Calculations on OH-covered Si-terminated C54-TiSi2(111) (1.36 nm² cell) with rev-vdW-DF2 (remark: not checked against measurements; the surface itself rearranges; may be far too high, as forms that rebuild the surface were set aside) yield a ΔEf per adsorbate at 8.8 nm^-2 vs. H2O(g) and H2(g), mean of -1.13 eV, a ΔEf per adsorbate at 11.0 nm^-2 vs. H2O(g) and H2(g), mean of -1.09 eV and a ΔEf per adsorbate at 13.2 nm^-2 vs. H2O(g) and H2(g), mean of -1.07 eV.
Calculations on a Cl atom (in Cl5Si2; bonded to Si; one of 5 alike) of the adsorbed product of the step O-H* + Si2Cl6 → O-Si(SiCl3)Cl2* + HCl (SiCl3 = trichlorosilyl) on α-cristobalite SiO2(101) with 4.9 single silanols per nm² (coverage 0.61 per nm²) with r²SCAN+rVV10 (remark: the product may have lower forms) yield a chlorine–silicon bond length of 2.05 Å and a vertical position with respect to the top non-H surface atom prior to adsorption of 2.3 Å.
With LAK on r²SCAN geometries, we obtain for an O atom (bonded to 1 In, 1 Ga and 1 Zn; 2.72 Å from the defect) at an O vacancy (charge +2; the missing O was bonded to 2 In and 2 Zn; nearest metals In at 2.4 Å, Zn at 2.4 Å, In at 2.4 Å, Zn at 2.5 Å and Zn at 3.2 Å) in amorphous InGaZnO4 generated with a cooling rate of 270 K/ps (remark: such values missed their lab check; a learned potential made the glass) an oxygen-17 quadrupolar coupling C_Q of 4.31 MHz.
Calculations on a tungsten-for-gallium substitution in zinc-blende GaAs (charge +1, 2 unpaired electrons, no free-carrier scattering, 1e20 defects/cm³) with HSE06 (partly with r²SCAN force constants) + T-matrix and Boltzmann transport (remark: the same calculation in r2SCAN missed its lab check on dopants that give free carriers; the defect's scattering is probably a little low; leaves out scattering by the defect's spin or reorientation) yield a lattice thermal conductivity at 300 K with a boundary scattering length of 20 nm of 5.70 W/mK, a lattice thermal conductivity at 300 K with a boundary scattering length of 100 nm of 11.1 W/mK and a lattice thermal conductivity at 300 K with a boundary scattering length of 1000 nm of 18.6 W/mK.
With transition-state theory on r²SCAN+rVV10 with PBEsol's prefactor, we obtain for a single Pt adatom at a B step (with a triangular microfacet) of Pt(111) (remark: this method missed its lab check on barriers; the slab's magnetism may be an artefact) an edge-diffusion jump rate per path along the base of the step at 25 °C of 0.33 s⁻¹, an edge-diffusion jump rate per path along the base of the step at 100 °C of 120 s⁻¹, an edge-diffusion jump rate per path along the base of the step at 250 °C of 98000 s⁻¹ and an edge-diffusion jump rate per path along the base of the step at 400 °C of 4.1e+06 s⁻¹.
Calculations on gaseous (SiMeCl2)2⁺ (doublet, cation of: 1,1,2,2-tetrachloro-1,2-dimethyldisilane) with ωB97X-D3(BJ) yield a Hirshfeld charge on each CH3 group of 0.09 e, a Hirshfeld atomic charge of each Si of 0.39 e, a Hirshfeld atomic charge of each Cl of 0.01 e, a Hirshfeld spin population per CH3 group of 0.07, a Hirshfeld Nα − Nβ for each Si atom of 0.26 and a Hirshfeld Nα − Nβ for each Cl atom of 0.09.
Calculations on a platinum-for-silicon substitution in 4H-SiC (on the 2b site with 4 C neighbours at a mean 1.89 Å) with r²SCAN (remark: the spin is unsure) yield an unpaired-electron count n_unp at a net charge of +2 of 0.0, an unpaired-electron count n_unp at a net charge of +1 of 1, an unpaired-electron count n_unp at a net charge of 0 of 2, an unpaired-electron count n_unp at a net charge of -1 of 3, an unpaired-electron count n_unp at a net charge of -2 of 2 and an on-site magnetic moment of Pt in the +1 charge state, integrated over the PAW sphere of 0.31 μ_B.
Calculations on a phosphorus-for-aluminum substitution in wurtzite AlN [P6_3mc, hexagonal] (charge -3, spin 1/2, about C1 symmetry, nucleus: Al with 4 N at 1.86 to 1.92 Å and 1 P at 2.55 Å, 2.55 Å from the atom with the most spin) with r²SCAN on HSE06 geometries (remark: this charge is never the stable one) yield a quadrupole coupling constant CQ(²⁷Al) of -3.98 MHz and a spin-up minus spin-down electron count in the atom's Voronoi cell of 0.017 electrons.
Calculations on Si2H6 adsorbed on a bare Si0.5Ge0.5(100) slab, p(2×2), dimers buckled (coverage 0.82 per nm², intact) with HSE06-D3//r²SCAN+rVV10 (remark: the same calculation in r2SCAN+rVV10 missed its lab check; one random arrangement of the alloy; at best metastable, as a reacted form is lower in r2SCAN+rVV10) yield an adsorbate binding energy Eb (more negative = stronger binding) of -0.82 eV.
Calculations on the reaction Ni(CH2CHCH2)(Cp)* → Ni(cyclo[CCHCHCHCH])(CH2CHCH2)* + H* on Al/Ni-terminated NiAl(110) precovered with 3.2 I per nm² (0.94 nm² cell) with rev-vdW-DF2 (remark: this method puts whole depositions too far uphill; the layer rearranges into a higher form than its reference, and a lower one may exist) yield a reaction energy E_rxn, non-interacting separate adsorbates of -0.50 eV.
Calculations on the fourth transition state in the aqueous cleavage of the Si-N bond of Si(NH2)2F-NHSiH3 (a cluster model of silicon nitride) by HF with H3O⁺ (3 further explicit waters, etchant at 1 mol/L, its parts already together, associative path; at this point: 2 H transfers) with B3LYP-D4/C-PCM yield a length of the Si–N bond to the leaving group of 1.841 Å and an imaginary frequency magnitude of 522 cm-1.
With RPBE//rev-vdW-DF2, we obtain for atomic H adsorbed on Rh(111) precovered with 23.5 B per nm² (1.57 nm² cell) (remark: the same calculation in rev-vdW-DF2 missed its lab check on clean surfaces; the layer has a lower arrangement that the search missed; the search may have missed a lower arrangement of the layer) an E_form (ref. H2(g)) of -0.72 eV.
Calculations on CH3N(CH3)CHO on the (111) surface of copper with r²SCAN+rVV10//rev-vdW-DF2 (remark: the same calculation in rev-vdW-DF2 missed its lab check on binding energies) yield a harmonic-oscillator adsorption free energy at 10 Pa, 200 °C of 0.37 eV, a harmonic-oscillator adsorption free energy at 10 Pa, 300 °C of 0.61 eV and a harmonic-oscillator adsorption free energy at 10 Pa, 400 °C of 0.85 eV.
Calculations on dissociative electron attachment to gas-phase MoOCl4 yielding MoCl4⁻ + O with B2GP-PLYP-D3(BJ)//ωB97X-D3(BJ) (remark: not checked against measurements) yield a thermodynamic energy threshold E_thr at 0 K of 2.40 eV.
With PBEsol ΔSCF on r²SCAN+rVV10 geometries, we obtain for an O atom (bonded to C) of intact adsorbed tricarbonyl(2,3-dimethylbutadiene)ruthenium on Mo(110) surface with a 1/2 ML (2×1) oxygen overlayer in threefold sites (coverage 0.89 per nm²) (remark: its lab check passed, but had no case like this; at best metastable, as a reacted form is lower) an O 1s core-electron binding energy (CEBE) from EF on a scale anchored to one measured line of 532.81 eV.
Calculations on S-substituted monoclinic ZrO2(-111) (6.8 O/nm² replaced, initially bare surface) (1.33 nm² cell) with HSE06//r²SCAN+rVV10 yield a shift of the vacuum level from the unmodified surface, relative to the potential deep in the slab of 1.58 eV.